vdW-DF-C09 gives a neutral Ga antisite on the Mg site (Ga_Mg) in tetragonal Mg4LaGa3 (P4/mmm, #123) (simulation box of 32 atoms) a mean density of states in a window of roughly ±0.4 eV centred on EF of 0.334 states/eV per atom. DFT (r2SCAN) predicts that monoclinic Mg4Pd5Au4 (C2/m, #12) has a mean density of states in a window of roughly ±0.4 eV centred on EF of 0.329 states/eV per atom. DFT (r2SCAN) predicts that Cd replacing Ti (Cd_Ti) in tetragonal Ti4O5 (I4/m, #87) (25% Cd-doped) has a mean density of states in a window of roughly ±0.4 eV centred on EF of 0.339 states/eV per atom. hybrid DFT (HSE06) predicts that Al replacing Ge (Al_Ge) in hexagonal La2Rh3Ge (P6_3/mmc, #194) (sublattice concentration 1/6) has a mean density of states in a window of roughly ±0.4 eV centred on EF of 0.481 states/eV per atom. r²SCAN+rVV10 predicts that NiCu5Al2 (P4/mmm) has a mean density of states in a window of roughly ±0.4 eV centred on EF of 0.357 states/eV per atom. r²SCAN+SOC gives Pd replacing Zn (Pd_Zn) in tetragonal Y5Zn2Bi (I4/mcm, #140) (sublattice concentration 1/8) a mean density of states in a window of roughly ±0.4 eV centred on EF of 0.778 states/eV per atom. N12 gives Hf replacing Zr (Hf_Zr) (site 1 of 3) in monoclinic Zr6TiC7 (C2/m, #12) (sublattice concentration 1/18) a mean density of states in a window of roughly ±0.4 eV centred on EF of 0.175 states/eV per atom. DFT (r2SCAN) gives a neutral Ru antisite on the In site (Ru_In) in tetragonal Nb2Ru3In (P4/mmm, #123) (simulation box of 24 atoms) a mean density of states in a window of roughly ±0.4 eV centred on EF of 0.847 states/eV per atom. DFT (r2SCAN) gives Cl replacing O (Cl_O) (next to 4 Ca) in tetragonal Ca2Ru2O7 (I4_1/amd, #141) (sublattice concentration 1/28) a mean density of states in a window of roughly ±0.4 eV centred on EF of 0.531 states/eV per atom. SG4 predicts that As substituting for Ge (8-fold site) in Y4Ni2SnGe4 (P-1) (1 in 12) has a mean density of states in a window of roughly ±0.4 eV centred on EF of 0.487 states/eV per atom. HISS predicts that a neutral Mo-site vacancy (V_Mo) in cubic Mo6IrCu (Pm-3, #200) (simulation box of 32 atoms) has a mean density of states in a window of roughly ±0.4 eV centred on EF of 0.711 states/eV per atom. DFT (r2SCAN) predicts that Ca replacing Mg (Ca_Mg) (next to 2 Cu, 2 La and 8 Mg) in hexagonal Mg4LaCu (P-62m, #189) (sublattice concentration 1/24) has a mean density of states in a window of roughly ±0.4 eV centred on EF of 0.602 states/eV per atom. hybrid DFT (HSE06) gives a neutral Cu-site vacancy (V_Cu) in orthorhombic Ir2NiCu2Al3 (Cmm2, #35) (simulation box of 32 atoms) a mean density of states in a window of roughly ±0.4 eV centred on EF of 0.347 states/eV per atom. hybrid DFT (HSE06) gives tetragonal LaPtAlSi2 (I4mm, #107) a mean density of states in a window of roughly ±0.4 eV centred on EF of 0.273 states/eV per atom. DFT (r2SCAN) predicts that tetragonal Ir3Co5 (I4/mmm, #139) has a mean density of states in a window of roughly ±0.4 eV centred on EF of 1.014 states/eV per atom, an electron spin polarization in an energy window around EF of -39.51 % and a maximum spin magnetic moment on a single atom of 2.085 μ_B. HSE12s gives Ga replacing Sn (Ga_Sn) (site 4 of 6) in trigonal AuCuInSn3 (P3m1, #156) (sublattice concentration 1/18) a mean density of states in a window of roughly ±0.4 eV centred on EF of 0.339 states/eV per atom.